First-principles data

Calculations on monoclinic Ta<sub>2</sub>Co<sub>3</sub>Cu<sub>3</sub> intermetallic (#8) with PET-OMat-S (machine-learned potential) yield a lowest optical phonon at the zone centre (negative if imaginary) of 94.74 cm⁻¹.

Calculations on Pb3SSeTe (P21/m) with PET-MAD-S 1.6 (machine-learned potential) yield a lowest optical phonon at the zone centre (negative if imaginary) of 19.99 cm⁻¹.

With SevenNet-l3i5 (machine-learned potential), we obtain for tetragonal VMn<sub>2</sub>Zn intermetallic (#123) (remark: doubtful: it relaxed to a cell whose proportions differ from the given one's by over 8%) a lowest optical phonon at the zone centre (negative if imaginary) of 146.6 cm⁻¹.

With EAM (force field), we obtain for rhombohedral NiCu<sub>3</sub>Al<sub>3</sub> intermetallic (#160) (remark: doubtful: it relaxed to a cell whose proportions differ from the given one's by over 8%) a lowest optical phonon at the zone centre (negative if imaginary) of 39.55 cm⁻¹.